DFT results

* iridium [Fm-3m, #225], free-standing 1.78 nm thick (111) film, slab of 8 atomic layers, ordered O adlayer (7.8 atoms/nm²) on the top surface, 300 K, transport along [10-1]: RPBE on rescaled r²SCAN geometries (remark: not checked against measurements) G_ball/W (ΔEF = -0.2 eV) 32.8 G₀/nm, G_ball/W (ΔEF = -0.1 eV) 32.0 G₀/nm, G_ball/W (ΔEF = +0.1 eV) 31.4 G₀/nm, G_ball/W (ΔEF = +0.2 eV) 31.0 G₀/nm